Calculated properties

ZrN in Fm3̄m, No. 225, in tension along [111], other stresses relaxed by r2SCAN meta-GGA (remark: past the first instability in r2SCAN) → lowest vibrational frequency of a small supercell strained 20% in tension (rigid translations removed, imaginary shown as negative) -2.28 THz, lowest vibrational frequency of a small supercell strained 22.5% in tension (rigid translations removed, imaginary shown as negative) -4.89 THz, lowest vibrational frequency of a small supercell strained 25% in tension (rigid translations removed, imaginary shown as negative) -6.64 THz, lowest vibrational frequency of a small supercell strained 37.5% in tension (rigid translations removed, imaginary shown as negative) -11.79 THz
GeTe in R3m, polar rhombohedral structure, in uniaxial strain normal to (11-20), lateral lattice held by r2SCAN meta-GGA (remark: past the first instability in r2SCAN) → lowest vibrational frequency of a small supercell strained 6% in tension (rigid translations removed, imaginary shown as negative) 1.29 THz, lowest vibrational frequency of a small supercell strained 12% in tension (rigid translations removed, imaginary shown as negative) -0.95 THz, lowest vibrational frequency of a small supercell strained 21% in tension (rigid translations removed, imaginary shown as negative) -2.27 THz
NbSi2 in P6222, C40 structure, in tension along [0001], other stresses relaxed by r2SCAN meta-GGA (remark: past the first instability in r2SCAN) → lowest vibrational frequency of a small supercell strained 17.5% in tension (rigid translations removed, imaginary shown as negative) -2.87 THz
HfB₂ in P6/mmm, No. 191, AlB2-type structure, in tension along [0001], other stresses relaxed by r2SCAN meta-GGA → lowest vibrational frequency of a small supercell strained 25% in tension (rigid translations removed, imaginary shown as negative) 1.75 THz
InAs in F4̄3m, No. 216, in shear on (110) along [1-10], other stresses relaxed by r2SCAN meta-GGA → lowest phonon frequency at 38.5% shear strain (small-supercell wavevectors, translational modes excluded, negative if imaginary) 0.56 THz
CdTe in F-43m, in biaxial tension in (110), equal strains in the plane, free along its normal by r2SCAN meta-GGA → lowest phonon frequency at 8% biaxial strain (small-supercell wavevectors, translational modes excluded, negative if imaginary) 0.94 THz, lowest phonon frequency at 10% biaxial strain (small-supercell wavevectors, translational modes excluded, negative if imaginary) 0.82 THz
TaAl₃ in I4/mmm, No. 139, D022 structure, in biaxial tension in (110), equal strains in the plane, free along its normal by r2SCAN meta-GGA (remark: past the first instability in r2SCAN) → lowest phonon frequency at 14% biaxial strain (small-supercell wavevectors, translational modes excluded, negative if imaginary) -0.92 THz
Ni in Fm3̄m, No. 225, in tension along [211], other stresses relaxed by GGA-PBEsol (remark: past the first instability in PBEsol) → lowest vibrational frequency of a small supercell strained 10% in tension (rigid translations removed, imaginary shown as negative) 1.49 THz, lowest vibrational frequency of a small supercell strained 12.5% in tension (rigid translations removed, imaginary shown as negative) -1.49 THz, lowest vibrational frequency of a small supercell strained 15% in tension (rigid translations removed, imaginary shown as negative) -2.47 THz
SiC in P6₃mc, No. 186, wurtzite structure, in shear on (0001) along [2-1-10], other stresses relaxed by r2SCAN meta-GGA → lowest phonon frequency at 28% shear strain (small-supercell wavevectors, translational modes excluded, negative if imaginary) 3.79 THz
RuSi in Pm3̄m, No. 221, in shear on (112) along [-1-11], other stresses relaxed by r2SCAN meta-GGA → lowest phonon frequency at 10.5% shear strain (small-supercell wavevectors, translational modes excluded, negative if imaginary) 2.86 THz, lowest phonon frequency at 14% shear strain (small-supercell wavevectors, translational modes excluded, negative if imaginary) 2.08 THz